{"formula": "Al₃InGa₂TeSe₅", "case": "2D slab", "xc": "PBE+D4", "remark": "doubtful: it includes the strain energy of another functional's geometry", "energy of mixing from In4Ga2TeSe5 and Al4Ga2TeSe5 as such sheets [meV/atom]": -3.886}
{"formula": "AlIn₇Ga₄Te₂Se₁₀", "case": "2D slab", "xc": "PBE+D4", "remark": "doubtful: it includes the strain energy of another functional's geometry", "energy of mixing from In4Ga2TeSe5 and Al4Ga2TeSe5 as such sheets [meV/atom]": -0.107}